formula, space group, case, functional, remark, E_bind (positive if bound) for (La_Hf-La_Hf)^× formed from La_Hf^× + La_Hf^× [eV]
monoclinic HfO2, P21/c, La on Hf's site next to La on Hf's site, HSE06, the host may rearrange around La_Hf–La_Hf(0), 0.83